First-principles data

Calculations on cubic ThO (thorium monoxide) [#225] with r²SCAN+rVV10 yield a magnetization M of 0.00 μB per atom.
Calculations on trigonal BaGaPbH [#156] with r²SCAN+rVV10 yield a magnetization M of 0.00 μB per atom.
With DFT-r2SCAN, we obtain for monoclinic Pt$_4$TlAs$_4$P$_2$ [#15] a magnetization M of 0.00 μB per atom.
Calculations on tetragonal Eu$_2$Cu$_4$As$_5$ [#139] with DFT-r2SCAN yield a magnetization M of 0.00 μB per atom.
With DFT-r2SCAN, we obtain for rhombohedral MgSO$_4$ (magnesium sulfate) [#167] a magnetization M of 0.00 μB per atom.
With vdW-DF3-opt2, we obtain for NaAs4O6Cl [Cm] a magnetization M of 0.00 μB per atom.
Calculations on monoclinic Ba$_2$Pd$_2$P$_2$H [#4] with DFT-r2SCAN yield a magnetization M of 0.00 μB per atom.
With DFT-PBE, we obtain for PtNbS2 [P-6m2] a magnetization M of 0.00 μB per atom.
Calculations on monoclinic SnS$_2$Br$_2$ [#14] with HSE06+D3 yield a magnetization M of 0.00 μB per atom.
With r²SCAN+rVV10, we obtain for trigonal CdSnCl$_6$ [#149] a magnetization M of 0.00 μB per atom.
With r²SCAN+rVV10, we obtain for monoclinic Sn$_3$O$_4$ (tritin tetroxide) [#14] a magnetization M of 0.00 μB per atom.
With r²SCAN+rVV10, we obtain for tetragonal CdTh(AsO$_4$)$_2$ [#119] a magnetization M of 0.00 μB per atom.